First-principles data

formula, case, theory, remark, result
the reaction CH2C(C)C(C)CO* → CH2C(C)CC* + CO* on Ru(0001), -, rev-vdW-DF2, not checked against measurements, "surface reaction energy ΔE, each adsorbate in its own cell -0.51 eV"
OH-terminated amorphous SiO₂ (4.1 OH nm⁻²), "reaction O-H* + MoCl5 → O-MoCl4* + HCl at a full inhibitor layer of CF3COOH (bound by CF3COOH + OH* → C2O2F3* + H2O; 3.4 per nm²), 1.45 nm² surface unit cell", HSE06-D3(BJ)//r²SCAN+rVV10, not checked against measurements; one patch of a glass that a learned potential made; the slab has a lower form, "overall reaction energy, separated reactants to separated products 0.85 eV"
CH₃CCHC(CH₂)O* + O* → CH₃CCHC(CH)O* + OH* on Mo(321), -, RPBE//rev-vdW-DF2, not checked against measurements, "surface reaction energy ΔE, each adsorbate in its own cell 0.57 eV"
surface reaction POF₃_ads → PF₂O_ads + F_ads on single-crystal Rh(111), -, r²SCAN+rVV10//rev-vdW-DF2, not checked against measurements; the slab's lower magnetic state isn't used, "surface reaction energy ΔE, each adsorbate in its own cell -0.72 eV"
a-Si₃N₄ surface bearing 4.3 NH₂ groups and 4.3 NH groups per nm², "reaction N-H* + Ti(NMe2)4 → N-Ti(NMe2)3* + HNMe2 (Ti(NMe2)4 = tetrakis(dimethylamido)titanium) at a full inhibitor layer of acetic acid (bound by AcOH + NH2* → C2H3O2* + NH3; 4.3 per nm²), less one molecule per cell,, 1.16 nm² surface unit cell", ωB97M-V//r²SCAN+rVV10, not checked against measurements; its edge-sharing tetrahedra may be unusually reactive; one patch of a glass that a learned potential made; the slab has a lower form, "reaction energy to the adsorbed products, relative to the separated reactants -0.59 eV; overall reaction energy, separated reactants to separated products -0.89 eV"
clean TiN(100), "reaction HBpin → C6H12BO2* + H* (by C-H scission, with the H going to the surface's N; HBpin = pinacolborane), 1.16 nm² surface unit cell", r²SCAN+rVV10, not checked against measurements, "reaction energy to the adsorbed products, relative to the separated reactants -0.54 eV"
amorphous Al2O3 with 7.2 OH per nm², "reaction O-[C4H12NSi]* + MoOF4 → O-MoOF3* + [C4H12NSi]F at a full inhibitor layer of bis(dimethylamino)dimethylsilane (bound by SiMe2(NMe2)2 + H* → SiC4H12N* + C2H7N; 1.8 per nm²), less one molecule per cell,, 1.11 nm² cell", optB88-vdW//r²SCAN+rVV10, not checked against measurements; one patch of a glass that a learned potential made; other bonds change too; the slab has a lower form, "overall reaction energy, separated reactants to separated products -0.26 eV"